[RPBE at r2SCAN's lattice] alpha-quartz SiO2 (P3221), interstitial B, charge -1, C1 symmetry, local vibrational mode: the 2nd highest of 2, an asymmetric Si-B-Si stretch, in a phonon gap (remark: its lab check passed, but had no case like this): harmonic wavenumber = 925 cm-1
[r2SCAN+rVV10] dimerized Si(100)-(2×1) slab with one Si–OH and one Si–H bond per dimer (all Si–OH on the same side of the row), band of the symmetric C-H stretch of CH2 bonded to C and N (the lower in wavenumber of 2 such; one mode per cell) at the reacting site after the step O-H* + Hf(NEtMe)4 → O-Hf(NEtMe)3* + HNEtMe, 1.2 nm² surface cell (remark: the product may have lower forms): harmonic wavenumber = 2920 cm-1, anharmonic wavenumber (Morse estimate) = 2780 cm-1, harmonic wavenumber with D in place of H = 2121 cm-1
[r2SCAN+rVV10] hydroxylated m-HfO2(-111) (2.3 terminal OH and 2.3 μ-OH per nm²), band of the bend of OH bonded to two Hf (the lower in wavenumber of 2 such; 2 modes per cell) at the reacting site before the step O-H* + HfCl4 → O-HfCl3* + HCl, 1.3 nm² surface cell (remark: such values missed their lab check in r2SCAN+rVV10): harmonic wavenumber (intensity-weighted mean) = 937 cm-1, harmonic wavenumber with D in place of H = 682 cm-1
[DFT (PBEsol)] clean β-Si3N4(0001) surface, band of the C-H stretch of CH3 bonded to C (the highest in wavenumber of 3 such; one mode per cell) at the reacting site after the step Hf(NEtMe)4 → Hf(NEtMe)3* + NEtMe*, 1.5 nm² surface cell (remark: such values missed their lab check in r2SCAN+rVV10; the product may have lower forms): harmonic wavenumber = 3045 cm-1